Calculated properties

Q: What does DFT-PBEsol give for Gd$_3$In$_3$Pd$_2$Rh$_4$ (space group #44)?
A: The density of electronic states g(E) within roughly 0.4 eV on either side of the Fermi level is 0.574 states/eV per atom, the spin polarisation near the Fermi level is 1.58 %, the highest phonon frequency at q = 0 for the cell used in the calculation is 173.3 cm⁻¹ and the maximum atom-resolved spin moment is 6.984 μ_B.

Q: What does DFT-r2SCAN give for AlW (space group #2)?
A: The density of electronic states g(E) within roughly 0.4 eV on either side of the Fermi level is 0.459 states/eV per atom, the free-carrier plasma energy averaged over all directions is 6.799 eV and the product of resistivity and electron mean free path, averaged over directions is 8.714 10⁻¹⁶ Ω m².

Task: estimate the LAK result for Ni$_3$O$_8$ (space group #148) (remark: not the ground state).
Answer: density of electronic states g(E) within roughly 0.4 eV on either side of the Fermi level 0.274 states/eV per atom, spin polarisation near the Fermi level 92.18 % and maximum atom-resolved spin moment 1.339 μ_B

Q: What does DFT-PBEsol give for SnSi4C (space group Cm)?
A: The density of electronic states g(E) within roughly 0.4 eV on either side of the Fermi level is 0.223 states/eV per atom and the highest phonon frequency at q = 0 for the cell used in the calculation is 702.9 cm⁻¹.

Task: estimate the DFT-PBEsol result for HfN$_3$VZr (space group #186).
Answer: density of electronic states g(E) within roughly 0.4 eV on either side of the Fermi level 0.344 states/eV per atom, G$_H$ 153.8 GPa, E$_{VRH}$ 390.2 GPa, single-crystal elastic constant C11 506.6 GPa, single-crystal elastic constant C12 148.5 GPa and single-crystal elastic constant C13 165.4 GPa

Q: What does DFT-r2SCAN give for CuGaPt$_2$ (space group #69)?
A: The density of electronic states g(E) within roughly 0.4 eV on either side of the Fermi level is 0.238 states/eV per atom.

Task: estimate the r²SCAN+SOC result for Al$_9$Nb$_2$Ta (space group #69).
Answer: density of electronic states g(E) within roughly 0.4 eV on either side of the Fermi level 0.151 states/eV per atom

Q: What does DFT-PBEsol give for Al$_3$As$_3$B$_5$P$_5$ (space group #156)?
A: The density of electronic states g(E) within roughly 0.4 eV on either side of the Fermi level is 0.117 states/eV per atom, the G$_H$ is 68.72 GPa, the E$_{VRH}$ is 171.1 GPa, the single-crystal elastic constant C11 is 201.8 GPa, the single-crystal elastic constant C12 is 61.68 GPa and the single-crystal elastic constant C13 is 44.83 GPa.